DFT results

Compound; Space group; System; Method; Remark; Result
PtV3N; Pm-3m, No. 221; -; HSE12s; -; calculated E_gap 0.00 eV
BaAsF; Cmcm, No. 63; -; r2SCAN; -; E_f -2.60 eV per atom
Sn8Cu2AuNi; I4/mmm, No. 139; -; r2SCAN; -; E_f 0.02 eV per atom
Ga2Ca3As4; C2/c, No. 15; -; PET-OMat-S (machine-learned potential); -; B_0 46 GPa
IrRuSrSe6; P312, No. 149; -; OFR2; -; DOS near E_F (about ±0.2 eV) 0.524 states/eV per atom
CoIrRuNb; Pmmm, No. 47; under 6 GPa; LDA; -; cell volume per atom 13.2 Å3/atom
TiVCu2Ge4; P4mm; -; PBEsol; -; cell volume per atom 14.1 Å3/atom
AlTa3C2 MAX phase; -; +1% [0001] uniaxial strain; PET-OMAD-S (machine-learned potential); without LO-TO splitting; highest phonon wavenumber at q = 0 (without LO–TO splitting) 653 cm^-1
ZnTiSb; P4/nmm, No. 129; -; PBEsol; without LO-TO splitting; highest phonon wavenumber at q = 0 (without LO–TO splitting) 269 cm^-1
Cu3HfSe4; P-43m, No. 215; -; r2SCAN; -; cell volume per atom 23.1 Å3/atom
ordered Mg1.5Zn1.5Y2Mn; I4/mmm, No. 139; -; HSE06; -; "DOS near E_F (about ±0.4 eV) 0.459 states/eV per atom; DOS spin polarization near E_F -22.49 %; maximum local spin moment 4.571 μ_B"
CsRbH2Se2; P1; -; r2SCAN; -; cell volume per atom 32.1 Å3/atom